rVV10 run on HfZr2S2Se2Te2 (C2, No. 5), substitutional Ta impurity at the Zr site (Ta_Zr) (site 1 of 2), 1 in 6 finished: substitution energy = 2.0 eV
DFT (LDA) run on Mg3NiO4 (Pm-3m, No. 221) (remark: not the ground state) finished: net moment = 0.0 μB/atom
DFT (PBEsol) run on rock-salt SrO (110) surface (Fm-3m, No. 225), 5.4 Å film finished: electron affinity = 1.7 eV; vs lab value: SrO (Fm-3m): electron affinity = 1 eV
revPBE run on rock-salt TiC (Fm-3m), (001) surface, 6.4 Å film finished: density of states within about 0.2 eV of the Fermi level = 0.190 states/eV per atom
DFT (PBE) run on AlBP2 (P3m1, No. 156), substitutional Si impurity at the B site (Si_B) (site 3 of 3), 1 in 9 (remark: doubtful) finished: net spin moment of the cell = 0.365 μB, largest spin moment on one atom = 0.031 μB
DFT (PBE) run on Sc3Al2N5 (Immm) finished: hole mass (harmonic mean over directions) = 0.403 m_e, shear modulus (Hill average) = 153.2 GPa, Young's modulus (Hill average) = 369.1 GPa
optB88-vdW run on SnSi4C3Ge2 (P3m1, No. 156), neutral missing Ge atom (v_Ge) (3-fold site), 30-atom cell finished: density of states within about 0.4 eV of the Fermi level = 0.144 states/eV per atom
DFT (r2SCAN) run on Si2GeSn (P3m1), Ga substituting for Si (next to 1 Si and 3 Sn), 1 in 18 (remark: doubtful) finished: net spin moment of the cell = 0.371 μB, largest spin moment on one atom = 0.033 μB
DFT (LDA) run on β-ZrSi (remark: doubtful: it includes the strain energy of another functional's geometry) finished: energy of formation = -1.0 eV/atom; vs lab value: ZrSi (phase not stated): formation enthalpy = -154.81 kJ/mol (298 K)
DFT (r2SCAN) run on Na2HPO4 (P21, No. 4), substitutional N impurity at the O site (N_O) (site 4 of 4), 1 in 16 finished: calculated widest gap near the Fermi level = 2.979 eV, calculated gap between filled and empty levels = 1.572 eV
DFT (PBEsol) run on HfSTe, isolated sheet (remark: doubtful) finished: work function = 4.8 eV
DFT (PBEsol) run on NiAs-type ZrTe finished: density of states within about 0.4 eV of the Fermi level = 0.463 states/eV per atom